Compound; Symmetry; Case; Theory; Remark; Result
cubic AlP; -; point defect Re_{Al}; HSE06; "spin-orbit coupling matters here, and is left out; less sure for a partly filled d or f shell; a charge may not be stable"; "transition level above valence band (0/-1) 2.26 eV; transition level below conduction band (0/-1) 0.02 eV"
CHOH adsorbed on Si/Ti-terminated C54-TiSi2(131) (axes a < b < c); -; -; rev-vdW-DF2; -; "shortest bond from adsorbate C to surface Si 1.86 Å; shortest bond from adsorbate C to surface Ti 2.23 Å; shortest bond from adsorbate O to surface Ti 2.10 Å; C-H bond length within the adsorbate 1.11 Å; C-O bond length within the adsorbate 1.47 Å; O-H bond length within the adsorbate 0.98 Å"
lone Ru atom adsorbed on Pt(111) with both in-plane lattice constants expanded by 3%; -; -; PBEsol; -; "distance to the nearest Pt atom (at its lowest site) 2.38 Å; height above the clean surface's outermost atom (at its lowest site) 1.44 Å; Bader charge (at its lowest site) 0.40 e; magnitude of its Hirshfeld spin moment (at its lowest site) 1.58 μB; energy in the hcp hollow less that in the fcc hollow 0.191 eV"
an O vacancy with added 2 H near the interface of amorphous ZrO2 on amorphous SiO2; -; 1.2 Å into the amorphous ZrO2 from interface 1; HISS; "one site in one model; the defect moves or rebonds away from this site; a lower structure may be missing; not checked against measurements"; binding energy (positive if bound) relative to 2 free H atoms (charge +2 before and after) 4.00 eV
N2H4* dissociation to NH2NH* + H* on Cl/Ir(111) with 7.8 Cl atoms/nm²; -; simulation cell of 1.03 nm² in the surface plane; RPBE//rev-vdW-DF2; "the barrier may be too high, as the path starts above the reactants' lowest state; the layer rearranges into a higher form than its reference, and a lower one may exist; the search may have missed a lower arrangement of the layer"; "reverse activation barrier from the separately adsorbed products 0.90 eV; energy of the transition state less that on the clean surface, both relative to the gas 0.82 eV"
amorphous In-Ga-Zn-O (In:Ga:Zn = 2:3:1); -; "O atom (neighbours Ga at 1.84 Å (which has 4 O), Ga at 1.86 Å (4 O), Ga at 2.00 Å (4 O); 3.69 Å from the defect) at interstitial H (charge -1; as H on metal; nearest metals Ga at 1.7 Å, Zn at 1.8 Å, Ga at 2.7 Å, Ga at 3.1 Å and In at 3.2 Å)"; HSE06 on r²SCAN geometries; "such values missed their lab check; a learned potential made the glass; usually not the lowest form at this charge"; "quadrupole coupling C_Q of ¹⁷O 4.97 MHz; field-gradient asymmetry η 0.68"
aqueous cleavage of the Si-As bond of SiF3-AsH2 (a cluster model of arsenic-doped silicon) by water; -; pure water, 3 explicit water molecules added, via the associative pathway; ωB97M-V/SMD//B3LYP-D4; "this method missed its lab check; the change with temperature is unreliable"; "Gibbs energy barrier at 80 °C (largest rise from the reactants or any minimum reached first) 64.6 kJ/mol; log10 of the Eyring rate per bond in s⁻¹ (80 °C, in pure water) 3.3; Gibbs energy barrier at 160 °C (largest rise from the reactants or any minimum reached first) 77.9 kJ/mol; log10 of the Eyring rate per bond in s⁻¹ (160 °C, in pure water) 3.6"
gas-phase protolysis Ti(NH2)2CpCl + NH3 → Ti(NH2)3Cp + HCl; -; -; ωB97X-D3(BJ); -; "Ti-N distance (new bond in the first product) 1.90 Å; Ti-N Mayer bond order (new bond in the first product) 1.17; Hirshfeld charge on the Ti in the first product 0.46 e; H-Cl distance (new bond in the second product) 1.28 Å; H-Cl Mayer bond order (new bond in the second product) 0.99"
gas-phase ligand exchange Rh(hfac)(CO)2 + SiH2Cl2 → RhCl(CO)2 + SiH2ClOC(CF3)(CHC(CF3)(O)); -; hfac: hexafluoroacetylacetonate; transition-state theory with Eckart tunneling on ωB97M-V//ωB97X-D3(BJ); "not checked against measurements; a lower saddle may exist"; "log10 of the reaction probability per collision (100 °C, high-pressure limit) -18.6; log10 of the reaction probability per collision (200 °C, high-pressure limit) -16.0; log10 of the reaction probability per collision (300 °C, high-pressure limit) -14.2; log10 of the reaction probability per collision (400 °C, high-pressure limit) -13.0"
Al3Ni; Pnma, no. 62; V_{Al}-C_{i}, Al vacancy at Wyckoff 4c; PBEsol + defect scattering theory; not checked against measurements; residual resistivity in the dilute limit (averaged over directions) 30.9 μΩ cm per at.%
amorphous Ga-Zn oxide (Ga:Zn = 1:2); -; "O atom (bonded to 1 Ga and 2 Zn; 2.66 Å from the defect) at interstitial H (charge -1; as H on metal; nearest metals Ga at 1.6 Å, Zn at 1.7 Å, Zn at 2.8 Å, Ga at 3.1 Å and Zn at 3.4 Å)"; HSE06 on r²SCAN geometries; "such values missed their lab check; a learned potential made the glass; usually not the lowest form at this charge; includes a lasting rearrangement of the glass"; quadrupole coupling C_Q of ¹⁷O 5.09 MHz
Si on Ga's site with added H near the interface of Al2O3 on GaN(0001); -; interface 1 (Al2O3 on Ga-polar GaN(0001)), 0.9 Å into the GaN; HISS; "one site in one model; a metastable level in HSE06; the passivant doesn't stay bonded at the defect; the same calculation in HSE06 missed its lab check"; transition level above valence band of GaN (+1/0) 1.32 eV